Compound & Symmetry & Case & Functional & Remark & Result \\
\hline
θ-CuAl$_2$(001)/WC-type TaN(0001) coincidence interface with Al and N terminations respectively, Cl on an Al site & - & 1 solute per 1.08 nm², 3:15 surface unit cell match, twist angle 15°, TaN strain 0.1% and -3.7% & r²SCAN & not checked against measurements; an idealized interface, with no sites tried inside the TaN; may depend strongly on the coverage; a lower, rearranged form isn't counted; the conductor would break within itself first; the fracture surfaces are metastable & free-surface segregation energy from a substitutional site in bulk CuAl2 (negative if bound) (solute on the CuAl2 fracture surface) -3.73 eV \\
first saddle point along the Si–O bond-breaking path for Si(OSiH$_3$)(OH)$_2$-OSiH$_3$ (SiO$_2$ cluster model) + F⁻ in water & - & 4 further explicit waters, etchant at 1 mol/L, associative path; at this point: Si-F forms & ωB97M-V/SMD//B3LYP-D4 & - & Si-O Wiberg bond order (bond to the leaving group) 0.64; intrinsic atomic orbital charge on the central Si 1.89 e; intrinsic atomic orbital charge on the leaving O -1.03 e; Si-F Wiberg bond order (forming bond) 0.23 \\
a single Ni adatom on Nb(100) & - & - & r2SCAN+rVV10 & this method missed its lab check on barriers; the program warned about an electronic state & hopping diffusion barrier in the easiest direction 0.963 eV \\
hexafluoroacetylacetone (enol) adsorbed on aminated monoclinic HfO2(001), with 3.8 bridging NH2 and 3.8 bridging OH per nm² & - & 0.95 intact molecules per nm² & r2SCAN+rVV10 & the surface is metastable, as it has a lower form; at best metastable, as a reacted form is lower in r2SCAN+rVV10; a bond of the surface opens & deformation energy of the surface 1.81 eV; deformation energy of the adsorbate 2.35 eV; interaction energy of the deformed adsorbate and surface -5.30 eV; nonlocal dispersion term of the adsorption energy -0.49 eV \\
monolayer of In$_2$SSe$_2$ adopting the α-In$_2$Se$_3$ structure, layer sequence Se–In–Se–In–S from top to bottom & - & fixed-lattice uniform reversal, polar form with bottom tetrahedral metal & HSE06 on r2SCAN+rVV10 geometries & not checked against measurements; rough at this method's coarser settings; not at this method's own saddle & switching barrier (from the polar form) 50.61 meV per 5-atom cell \\
additional H atom in a-Cu$_{60}$Zr$_{40}$ & - & mean across supercells & r²SCAN & this method missed its lab check on diffusion barriers; a learned potential made the glass & zero-point correction to the solution energy at the most stable site (from H2 gas) 0.07 eV; zero-point correction to the activation energy of permeation (from H2 gas) 0.02 eV; zero-point correction to the activation energy of diffusion -0.05 eV \\
gas-phase InF$_3$ + GeH$_3$ abstraction product complex before separation into InF$_2$ and GeH$_3$F & - & 2S+1 = 2 & ωB97X-D3(BJ) & - & entropy at 298 K and 1 bar relative to the separated reactants -131.6 J/(mol K); total Hirshfeld charge on the first reactant's atoms -0.33 e; net spin population on the first reactant's atoms 0.99 \\
amorphous In-Ga oxide (In:Ga = 1:2) & - & O atom (neighbours Ga at 1.91 Å (which has 4 O), Ga at 1.91 Å (5 O), In at 2.12 Å (6 O), In at 2.58 Å (6 O)), defect-free, quenched sample 4, 1 eV broadening, energy scale calibrated to ZnO's measured peak & r2SCAN with half a core hole & such values missed their lab check; a learned potential made the glass & onset of the O K-edge absorption (where the cross-section reaches 0.25 Mb) 532.50 eV; centroid of the O K-edge absorption (over 528 to 548 eV) 538.97 eV; peak energy of the O K-edge absorption (1st of 3 peaks) 535.0 eV; peak energy of the O K-edge absorption (2nd of 3 peaks) 537.3 eV; peak energy of the O K-edge absorption (3rd of 3 peaks) 539.5 eV \\
bare Cu(100) surface & - & ordered monolayer of the carboxylic acid C7HF5O2 (R-COOH → RCOO* + ½ H2, R = pentafluorophenyl), 3.94 molecules/nm², 2 per cell & rev-vdW-DF2 & not checked against measurements & reaction energy per molecule (from the uncoated surface and the gas, negative if favourable) -1.38 eV; reaction energy per area (from the uncoated surface and the gas, negative if favourable) -5.5 eV/nm²; work function of the uncoated surface 4.82 eV \\
aqueous cleavage of the Ti-N bond of Ti(NH2)3-NHTi(NH2)3 (a cluster model of a nitrogen-rich nitride of Ti) by HO2⁻ (keeping its O-O bond) & - & 3 extra explicit H2O, [etchant] = 1 M, incoming ligand coordinates to the metal first & ωB97M-V/SMD//B3LYP-D4 & this method missed its lab check; includes the metal's uptake of water; the metal may hold too few waters; forms with a further bridge, which can be much lower, were left out & Gibbs energy of the reactant complex relative to the separated reactants (25 °C) -289.0 kJ/mol; Gibbs energy of the first transition state relative to the separated reactants (Ti-O forms and H transfer, 25 °C) -288.2 kJ/mol; Gibbs energy of the first intermediate relative to the separated reactants (with the bond whole and a new group other than water on the metal, 25 °C) -302.0 kJ/mol; Gibbs energy of the second intermediate relative to the separated reactants (with the bond whole and a new group other than water on the metal, 25 °C) -337.4 kJ/mol; Gibbs energy of the third transition state relative to the separated reactants (H transfer, 25 °C) -326.9 kJ/mol; Gibbs energy of the third intermediate relative to the separated reactants (with the bond whole and a new group other than water on the metal, 25 °C) -344.4 kJ/mol \\
fluorinated bixbyite Y2O3(111), with 3.1 F per nm² & - & reaction Y(OCH3)* + F* + CH3OH(g) → Y(OCH3)2* + HF(g) at a top Y atom (originally bonded to 3 O and 3 F), 1.94 nm² cell & RPBE//r2SCAN+rVV10 & not checked against measurements & reaction energy of the ligand's uptake 0.79 eV \\
amorphous In-Ga-Zn oxide (In:Ga:Zn = 3:1:1) & - & O atom (bonded to 2 In and 1 Ga; 3.48 Å from the defect) at interstitial H (charge -1; as a hydroxyl; nearest metals Ga at 2.4 Å, Ga at 2.4 Å, In at 3.0 Å, In at 3.0 Å and Zn at 3.3 Å) & r²SCAN & not checked against measurements; a learned potential made the glass; metals trap two of the electrons, and in HSE06 such forms are almost never as stable as charge +1; includes a lasting rearrangement of the glass; without the cell's charged background, about 0.2 eV higher per unit of positive charge; with the core hole its sign may differ & initial-state O 1s binding-energy shift (relative to its element's mean in the defect-free film) 0.28 eV; initial-state O 1s binding-energy shift (relative to the same atom without the defect) 0.13 eV \\
Ir(111) with 0.25 ML of O in fcc hollows, (2×2) & - & band of the bend of CH bonded to two C and Ir (mixed with the C-C stretch of CH bonded to two C and Ir; the 5th highest in wavenumber of 6 such; 4 modes per cell) at the reacting site after the step RuCp2 → Ru(C5H5)* + C5H5*, lateral cell size 1.0 nm² & r2SCAN+rVV10 & such values missed their lab check in r2SCAN+rVV10; the product may have lower forms & harmonic wavenumber of the band's lowest mode 930 cm-1; harmonic wavenumber of the band's highest mode 977 cm-1 \\
second intermediate in the aqueous cleavage of the Si-N bond of Si(NH2)(OH)2-N(SiH3)2 (a cluster model of silicon nitride) by HF with H3PO4 & - & 3 further explicit waters, etchant at 1 mol/L, its parts already together, associative path; at this point: adduct & B3LYP-D4/C-PCM & - & Si-N distance (bond to the leaving group) 1.975 Å; Si-F distance (new bond) 1.637 Å; angle between the new bond and the bond to the leaving group 87 degrees \\
free-standing graphene with a four-atom hole (one C and its three neighbours) & - & supercell of the sheet containing 68 atoms & RPBE-D3(0) on r2SCAN+rVV10 geometries & the spin state depends on the k-mesh & net spin moment 0.01 μB \\
CO$_2$ adsorbed on bare θ-TaN(0001), ending in Ta & - & 1.12 intact molecules per nm² & r2SCAN+rVV10 & the surface is metastable, as it has a lower form; at best metastable, as a reacted form is lower in r2SCAN+rVV10 & net Bader charge on the adsorbate -1.56 e; work function change on adsorption 0.22 eV \\
an O vacancy near the interface of SiO2 on the polar faces of 4H-SiC & - & 1.2 Å into the amorphous SiO2 from interface 2, the C face, (000-1), of 4H-SiC against SiO2, total charge 0, reaction: among the atoms of Si-Si + H2, a step that breaks H-H and forms Si-H and Si-H & HISS & one path at one site in one model; not checked against measurements & reaction energy (final less initial state) -2.31 eV \\
TiSi & Pnma & Be on Ti's site & PBEsol on r2SCAN geometries & not checked against measurements & solution energy (against bulk Be and bulk Ti) 3.37 eV \\
gas-phase reaction MoOCl$_3$ + HCOOH → MoO(HCOO)Cl$_2$ + HCl & - & - & ωB97M-V//ωB97X-D3(BJ) & - & Eckart tunneling factor at the highest transition state (100 °C) 1; Eckart tunneling factor at the highest transition state (200 °C) 1; Eckart tunneling factor at the highest transition state (300 °C) 1; Eckart tunneling factor at the highest transition state (400 °C) 1 \\
bare CoSi2(111), ending in a Si-Co-Si trilayer & - & ordered monolayer of the thiol C10H5F17S (R-SH → RS* + ½ H2, R = 1H,1H,2H,2H-perfluorodecyl), 2.73 molecules/nm², 1 per cell & BEEF-vdW on rev-vdW-DF2 geometries & this kind of calculation missed its lab check; such changes were mostly too negative & change in work function on coating -0.13 eV \\
formation of Al(CH$_3$)$_2$* and CH$_3$* from Al(CH$_3$)$_3$* on molybdenum (110) precovered with N(CH$_3$)$_2$ at an areal density of 4.5 × 10¹⁴ cm⁻² & - & simulation cell of 1.12 nm² in the surface plane & harmonic transition-state theory on r2SCAN+rVV10//rev-vdW-DF2 & the same calculation in rev-vdW-DF2 missed its lab check on clean surfaces' barriers; the layer rearranges into a higher form than its reference, and a lower one may exist; the barrier may be far too high, as the top wasn't joined to the reactant; no saddle, as the path falls straight to the products; may be too fast, as any rise to the separated fragments isn't counted & log10 of the forward rate constant in s⁻¹ (200 °C) -1.2; log10 of the forward rate constant in s⁻¹ (300 °C) 0.5; log10 of the forward rate constant in s⁻¹ (400 °C) 1.7; log10 of the reaction probability per collision from the gas (300 °C, if the layer doesn't block it) -11.8 \\
(001)-(2×1) surface of Si with a Ge surface layer one atom thick, clean away from the reaction site & - & reaction Si2H5* → SiH2* + SiH3* (decomposition of an adsorbed fragment; the group's SiH3 moves to a surface Ge atom that is three or more bonds from its site, and its Si atom bonds to a surface Ge atom that is two bonds from its site) at the two atoms of one dimer (Ge-Si2H5 and Ge-H), 2.36 nm² slab cell & r2SCAN+rVV10 & not checked against measurements; a state with two lone dangling bonds may have a lower, spin-polarized form; the reference surface relaxed to a lower form & reaction energy 0.16 eV \\
a-InGaO (In:Ga = 2:1) & - & O atom (bonded to 3 In; 3.42 Å from the defect) at an O vacancy holding one H (charge -1; as H on metal; the missing O was bonded to 2 In and 1 Ga; nearest metals Ga at 1.9 Å, In at 2.2 Å, In at 2.3 Å, In at 3.0 Å and In at 3.6 Å) & r²SCAN & such values missed their lab check; a learned potential made the glass; it may ionize in a larger cell; metals trap two of the electrons, and in HSE06 such forms are almost never as stable as charge +1; includes a lasting rearrangement of the glass & quadrupole coupling C_Q of ¹⁷O 5.66 MHz; field-gradient asymmetry η 0.46 \\
dissociation of adsorbed CH$_3$OH into adsorbed CH$_2$OH and H on CO-precovered Ru(0001) (5.9 CO per nm²) & - & simulation cell of 1.02 nm² in the surface plane & optB88-vdW//rev-vdW-DF2 & the same calculation in rev-vdW-DF2 missed its lab check on clean surfaces' barriers & activation barrier from the adsorbed reactant 0.91 eV; reverse activation barrier from the separately adsorbed products 0.78 eV; energy of the transition state less that on the clean surface, both relative to the gas -0.15 eV \\
zinc and zirconium co-doped AlN, hexagonal BN-like polymorph with planarity enforced, 8.33% and 8.33% of cation sites respectively & - & in-plane lattice fixed to that of wurtzite (0001) at +1% biaxial strain, one Al$_{40}$Zn$_4$Zr$_4$N$_{48}$ special quasirandom structure & r2SCAN+rVV10 & - & volume per cation site 19.84 Å³; c/a ratio 1.403; mean in-plane stress (positive if tensile) -21.5 GPa \\
[TiOCl$_3$(H$_2$O)$_2$]⁻ + e⁻ ⇌ [TiCl$_3$(OH)$_2$(H$_2$O)]²⁻ (aq) & - & - & PBE0-D3(BJ)/SMD//B3LYP-D4 with 12 explicit outer waters & the method's mean absolute error on like measurements is 0.19 V & standard reduction potential vs SHE -0.27 V \\
clean rutile TiO$_2$(110) surface & - & surface O atom (bonded to H and 2 Ti; level with the adsorbate-free surface's top heavy atom) beside reacted acetylacetone (enol) (split into C5H7O2 (on Ti) and H (on O)), coverage = 0.87/nm2 & r2SCAN ΔSCF on r2SCAN+rVV10 geometries & other products may be lower & core-level O 1s binding energy (from the vacuum level of the adsorbate-free surface, calibrated to one measured line) 537.28 eV; core-level O 1s binding-energy shift (relative to the substrate's own line) 1.22 eV; initial-state part of the O 1s shift (relative to the substrate's own line) 0.00 eV; final-state (screening) part of the O 1s shift (relative to the substrate's own line) 1.22 eV \\
rearranged form of bare monoclinic ZrO2(001), after replacing 0.9 O per nm² by S & - & lateral cell area of 1.07 nm² & r2SCAN+rVV10 & from a provisional projection & mean S-Zr ICOHP (added S bonded to 3 Zr) -3.14 eV; mean S-Zr bond order ICOBI (added S bonded to 3 Zr) 0.60 \\
alpha-Al2O3 & R-3c & interstitial Ta, net spin 1 μB at charge 0 and 2 μB at charge -1, in a metastable form at charge 0 & DD-r2SCAN & one charge is never the lowest (negative U); the spin is unsure & mass-weighted displacement ΔQ between the charge states (0/-1) 6.22 amu^½ Å; largest displacement of an atom between the charge states (0/-1) 0.84 Å \\
c-Si & - & Bi–vacancy pair (V$_{Si}$–Bi$_{Si}$), charge +1, spin 1, about Cs symmetry, nucleus: Si with 3 Si at 2.34 to 2.35 Å, with the most spin, mean of 2 alike & HSE & the ground state is unsure; the isotropic part lacks core polarization & isotropic ²⁹Si hyperfine coupling a -124 MHz; axial ²⁹Si hyperfine coupling b (A∥ = a + 2b) -24.3 MHz \\
the reaction Rh(acac)(CO)2* → Rh(CO)2* + acac* on Rh(111) precovered with 15.9 Zn per nm² & - & 1.57 nm² cell, acac: acetylacetonate & optB88-vdW//rev-vdW-DF2 & the same calculation in rev-vdW-DF2 missed its lab check on clean surfaces' barriers; the saddle is mainly another motion than the bond's breaking; it binds differently on the clean surface & energy of the transition state less that on the clean surface, both relative to the gas 1.45 eV \\
amorphous In-Ga oxide (In:Ga = 1:5) & - & O atom (neighbours Ga at 1.87 Å (which has 3 O), Ga at 1.89 Å (5 O), In at 2.03 Å (5 O); 2.7 Å from the defect) at an O vacancy holding two H (charge 0; as two H on metals; the missing O was bonded to 3 Ga; nearest metals Ga at 1.9 Å, Ga at 1.9 Å, Ga at 2.1 Å, Ga at 3.1 Å and Ga at 3.6 Å) & r²SCAN & not checked against measurements; a learned potential made the glass; with the core hole its sign may differ & initial-state O 1s binding-energy shift (relative to its element's mean in the defect-free film) -0.38 eV; initial-state O 1s binding-energy shift (relative to the same atom without the defect) -0.45 eV \\